Computed values

At the r2SCAN+D3(BJ) level, C₄H₆Cl₁₀Si₄ in P1̄ shows a calculated bandgap of 5.70 eV.